P_Al⁰ (site 2 of 3) in InAl₅P₆ (space group C222) (pure-element reservoirs, 24-atom supercell) was studied in PBEsol, where its ΔE_f equals 2.78 eV.
In substituting for Al (next to 6 Al, 3 Co, 2 Ni and 3 Rh) in RhCoNiAl3 (space group P3m1) (5.56% In) was studied in PBEsol, where its electronic DOS in a window of about ±0.4 eV centered on the Fermi energy equals 0.571 states/eV per atom, its spin polarization around the Fermi energy equals 1.14 % and its maximum local spin moment equals 0.433 μ_B.
Within r2SCAN+D3(BJ)+SOC, Ca₃Zn₂As₄ (space group C2/m) is found to have an electronic DOS in a window of about ±0.4 eV centered on the Fermi energy of 0.113 states/eV per atom.
Within HSEsol, ordered Cu₂Si₀.₅Ge₀.₅Te₃ (space group Cm) is found to have an electronic DOS in a window of about ±0.4 eV centered on the Fermi energy of 0.082 states/eV per atom.
Within r2SCAN, the (001) facet of LaAs₂ (space group P2₁/c) (t_film = 15.2 Å) is found to have a γ_surf of 1.00 J/m2.
RuPt₂O₆ (space group P3̄1m) was studied in LDA (remark: doubtful: it includes the strain energy of another functional's geometry), where its enthalpy of formation equals -0.83 eV per atom.
Within MS-B86bl, ordered Mg₀.₂Hg₀.₄Zn₀.₄Se (space group I4̄m2) is found to have a harmonic mean of the directional hole effective masses of 0.185 m_0.
PdPbF6 (space group R-3m) was studied in r2SCAN, where its m_e* equals 0.72 m_0.
Na_In in corundum-type In₂O₃ (space group R3̄c) (site fraction 1/16) was studied in PBEsol, where its substitution energy E_sub equals 4.20 eV.
Within mBEEF, the (100) surface of Zr2AgAl (space group I4/mmm) (8.6 Å film) (remark: doubtful: it includes the strain energy of another functional's geometry) is found to have a γ_surf of 1.55 J/m2.
Within PBEsol, the (112̄0) facet of Ir₃Co (space group R3̄m) (t_film = 4.0 Å) is found to have an electronic DOS in a window of about ±0.2 eV centered on the Fermi energy of 1.399 states/eV per atom, a spin polarization around the Fermi energy of 7.46 % and a maximum local spin moment of 1.782 μ_B.
The (11-20) surface of BaZnGa (space group P63/mmc) (6.5 Å film) was studied in HSE06, where its calculated E_g equals 0.00 eV.
B₅P₂AsSb₂ (space group Imm2) was studied in optB86b-vdW, where its m_e* equals 0.39 m_0.
Ag8AlGa3 (space group Cm) was studied in PBEsol, where its electronic DOS in a window of about ±0.4 eV centered on the Fermi energy equals 0.299 states/eV per atom and its ΔE_mix vs. Cmmm Ag₂Al and Cmmm Ag₂Ga equals 2.045 meV per atom.
Within HSE06, rhombohedral KNbO₃ is found to have a calculated largest spacing between adjacent energy levels near the Fermi level of 3.499 eV and a calculated HOMO-LUMO gap of 3.499 eV.
The (010) facet of La₃Ag₃In (space group P1̄) (t_film = 11.2 Å) was studied in r2SCAN, where its electronic DOS in a window of about ±0.2 eV centered on the Fermi energy equals 1.028 states/eV per atom.
The (001) facet of BaPdSn (space group P2₁3) (t_film = 14.2 Å) was studied in PBEsol, where its electronic DOS in a window of about ±0.2 eV centered on the Fermi energy equals 0.528 states/eV per atom.
Within MACE-MPA-0 (machine-learned potential), Sb_Te in CuHg₂GaTe₄ (space group I4̄2m) (site fraction 1/16) is found to have a substitution energy E_sub of 0.58 eV.
Se_S in Y₆ZnTe₃S₂ (space group C2/m) (site fraction 1/6) was studied in BEEF-vdW, where its electronic DOS in a window of about ±0.4 eV centered on the Fermi energy equals 0.444 states/eV per atom.
Mg₂Ru₂Sn (space group P4/mbm) was studied in PBEsol, where its C33 equals 97.63 GPa, its C44 equals 45.27 GPa, its Voigt-Reuss-Hill Poisson ratio ν_VRH equals 0.326, its longitudinal wave velocity of the polycrystalline aggregate equals 4.861 km/s, its polycrystalline transverse sound velocity equals 2.469 km/s and its Debye temperature from elastic constants equals 314.5 K.
Within PBEsol, Va_Ti⁰ (site 1 of 2) in Ti₂VMo₅N₄ (space group Pmm2) (pure-element reservoirs, 24-atom supercell) is found to have a ΔE_f of 3.70 eV.
Within r2SCAN, Si_Ru⁰ (14-fold site) in WRu₅Si₄ (space group P4/mmm) (simulation box of 40 atoms) is found to have an avg. 1NN radial relaxation around the defect (+ outward, − inward) of 0.029 Å and a greatest distance moved by any host atom of 0.112 Å.
ordered AgCd₂In₀.₅Ga₀.₅Se₄ (space group Amm2) was studied in PET-OMat-S (machine-learned potential), where its enthalpy of formation equals -0.53 eV per atom.
LaAu₅ (space group P6/mmm) was studied in PBEsol, where its electronic DOS in a window of about ±0.4 eV centered on the Fermi energy equals 0.543 states/eV per atom.
Within MGGAC, the (100) facet of Ca₂MgPt₂ (space group Immm) (t_film = 8.6 Å) is found to have a workfunction of 3.26 eV.
SrCa2Pd2 (space group P4/mbm) was studied in r2SCAN+rVV10, where its electronic DOS in a window of about ±0.4 eV centered on the Fermi energy equals 0.405 states/eV per atom.
P substituting for S (site 2 of 2) in ZnIn2S2Se2 (space group P1) (1 in 10) was studied in LDA, where its cell spin magnetic moment equals 1 μ_B and its maximum local spin moment equals 0.728 μ_B.
Within GFN1-xTB (tight binding), Ge3SiC (space group Cm) is found to have an electronic DOS in a window of about ±0.4 eV centered on the Fermi energy of 0.064 states/eV per atom.
Within r2SCAN, a neutral Zn vacancy (site 2 of 3) in Mg3Cd2Zn3O8 (space group P3m1) (48-atom cell) is found to have an avg. 1NN radial relaxation around the defect (+ outward, − inward) of 0.382 Å and a greatest distance moved by any host atom of 0.448 Å.
CoAg2Cu (space group P3m1) was studied in r2SCAN, where its enthalpy of formation equals 0.20 eV per atom.
Within PBEsol, MgLaCu₂Ga₂ (space group C2/m) (remark: doubtful: it relaxed to a cell whose proportions differ from the given one's by over 8%) is found to have an electronic DOS in a window of about ±0.4 eV centered on the Fermi energy of 0.583 states/eV per atom.
Within PBEsol, the (101) facet of V₃Mo₂Rh (space group P4/mmm) (t_film = 8.6 Å) is found to have a γ_surf of 3.07 J/m2.